When CsNbBr3Cl3 (R3m) is calculated with r2SCAN+rVV10, the mean electron mass is 2.10 electron masses.

We ran r2SCAN+rVV10 on CsAgS (Cmcm) and found that its mean Bader basin volume (Cs) is 36.0 Å³, its mean Bader basin volume (Ag) is 27.8 Å³ and its mean Bader basin volume (S) is 32.4 Å³.

We ran HSE06 on Na3LiPa2Se6 (C2/m) and found that its theoretical least direct gap is 2.25 eV.

When Ce4Sn3Si (Pm) is calculated with r²SCAN, the field gradient Vzz (Si) is -3.68 ×10²¹ V/m² and the field gradient's asymmetry (Si) is 0.12.

When LaBiSe (P4/nmm) is calculated with r2SCAN+rVV10, the states at the Fermi level is 0.057 per eV per atom.

We ran r²SCAN on Sc8GaSn2 (C2/m) and found that its magnetisation is 0.090 T and its spin polarisation at Fermi level is 40 %.

We ran r²SCAN on SmPtAl (Pnma) and found that its width of hyperbolic range is 0.00 eV and its mean interband ε2 from 800 to 2500 nm is 42.

When Sr2CrNpO6 (I4/m) is calculated with r2SCAN+U, the theoretical band gap is 1.03 eV.